Pd₅Te₈Se₂ (Cm) by r²SCAN+rVV10 => sliding energy barrier 14.40 meV/Å², interlayer slip barrier (harder-to-shear interface if there are two) 14.40 meV/Å²
bismuth scandium oxide (R3c) by r²SCAN => bulk modulus K 84 GPa
BaZrTe3 (Pnma) by r²SCAN+rVV10 => average sound velocity v_m 2.07 km/s, maximum speed of sound in any direction 3.60 km/s, minimum acoustic velocity v_min over all propagation directions 1.39 km/s, Z_ac (polycrystalline) 20.1 MRayl, Cahill minimum thermal conductivity κ_min at 300 K 0.37 W/m-K
CdSnBr₄ (C2/m) by r²SCAN+rVV10 => atomic volume 31.4 Å³ per atom
In₂Hf₄N₃ (P-3m1) by r²SCAN => net magnetization 0.00 μB per atom
Ge₅Te₆ (C2/m) by r²SCAN+rVV10 => net magnetization 0.00 μB per atom
TcIr₃(0001) slab (P6₃/mmc) by RPBE (remark: on (0001), nearest to Tc) => dissociative adsorption barrier of gas-phase O₂ (RPBE) 0.01 eV
Zr₂N(0001) slab (P-3m1) by the study of adsorption in HSE06 (starting from r²SCAN's structures) => energy of hydrogen adsorption with the Heyd–Scuseria–Ernzerhof (HSE06) functional -1.43 eV, energy of chlorine adsorption with the Heyd–Scuseria–Ernzerhof (HSE06) functional -2.91 eV, E_ads(H) − E_ads(Cl) (HSE06) 1.48 eV
La₂InO₂(103) slab (I4/mmm) by r²SCAN => E_surf 0.67 J m-2
LuZn15Ge16P32 (I-4) by r²SCAN => calculated band-gap energy 0.00 eV
Ta₄Nb₇AsO₂₈F₄ (Cmm2) by HSE => calculated band-gap energy 3.17 eV
MgHg₄Te₅ (I-4m2), copper interstitial by r²SCAN+rVV10 (remark: may include the filling of a band) => binding energy of an extra copper atom to the host lattice -1.24 eV